Computed values

transition-state theory on optB88-vdW//r2SCAN+rVV10 (no better than guessing on published processes) gives the initial uptake of SiCl4 with no inhibitor on bare (100) face of germanium (asymmetric dimers, p(2×2) periodicity) versus noncrystalline SiO$_{2}$ carrying 4.1 OH groups per square nanometre (gas-phase precursor at a pressure of 10 Pa) (remark: r2SCAN+rVV10 missed its lab check on sticking probabilities; first steps on ideal surfaces, not a film's selectivity; one patch of a glass that a learned potential made; the limits are for a further step that takes 1 s or no time; the reference surface relaxed to a lower form; the slab has a lower form; this approach missed its lab check on selectivity; uptake on bare Ge may be too low) a lower bound for the base-10 logarithm of the ratio of uptake rates on clean, unterminated Ge versus SiO$_{2}$ at 400 °C of 3.9, a lower bound for the base-10 logarithm of the ratio of uptake rates on clean, unterminated Ge versus SiO$_{2}$ at 500 °C of 2.0, a lower bound for the base-10 logarithm of the ratio of uptake rates on clean, unterminated Ge versus SiO$_{2}$ at 600 °C of 0.5, an upper limit of the log10 uptake rate ratio, bare Ge vs. SiO$_{2}$, at 400 °C of 5.1, an upper limit of the log10 uptake rate ratio, bare Ge vs. SiO$_{2}$, at 500 °C of 4.7 and an upper limit of the log10 uptake rate ratio, bare Ge vs. SiO$_{2}$, at 600 °C of 4.4.